DFT results

With BSE on r²SCAN, we obtain for Sc2Ti2O7 [C2/c] (element: O, site: O5) a redshift of the first oxygen K-edge peak from the conduction band onset by the Bethe-Salpeter equation of 1.4 eV and a linear dichroism in O K-edge XAS of 2.30 Mb.